First-principles data

[DD-RSH-CAM] Cd4ZnS5 (R3m), S vacancy, site 3a at 0 0 0.45 (remark: further charges may be stable): transition level above valence band (+2/0) = 2.13 eV, transition level below conduction band (+2/0) = 0.64 eV
[HSE06] cubic SnMg6O8(100) surface (Fm-3m), terminated by O over Mg4O2, from the bulk band edges: electron affinity = 0.95 eV